According to r²SCAN, the (101) TiV4Si3 surface (space group I4/mcm) (10.6 Å film) has a work function Φ of 4.22 eV.

According to revPBE, the (010) TiSi surface (space group Cmmm) (4.1 Å film) has a work function Φ of 3.25 eV.

At the PBE level, a (010) thin film of ordered W0.5Mo0.5Si2 (about 8 Å thick ({001} on the underlying tetragonal axes)) shows a work function Φ of 4.43 eV.

According to LDA, a (001) thin film of NiFe (about 9 Å thick ({110} on the underlying cubic axes), with Ru for the outermost Fe) has a work function Φ of 4.84 eV.

According to PBEsol, the (11-20) surface of YSc (space group P-6m2) (13.8 Å film) has a work function Φ of 3.05 eV.

At the PBEsol level, a (10-10) film of TaW2 (about 8 Å thick ({211} on the underlying cubic axes)) shows a work function Φ of 4.35 eV.

According to LDA, a (001) film of Ti2Zn (about 11 Å thick) has a work function Φ of 4.26 eV.

At the LDA level, the (11-20) SrInAl2Sb surface (space group P3m1) (6.8 Å film) shows a work function Φ of 3.85 eV.

At the PBEsol level, the (110) RuNiAl2 surface (space group P4/mmm) (4.2 Å film) shows a work function Φ of 4.86 eV.

At the rev-vdW-DF2 level, the (110) surface of rock-salt ZrN (space group Fm-3m) (8.1 Å film) shows a work function Φ of 3.24 eV. As measured, ZrN (Fm-3m) has a work function of 3.9 eV.

According to PBE, a (001) film of NbC (about 11 Å thick, with Hf for the outermost Nb) (remark: doubtful) has a work function Φ of 3.22 eV.

According to LDA, the (001) W2MoSi6 surface (space group C222) (19.9 Å film) has a work function Φ of 4.72 eV.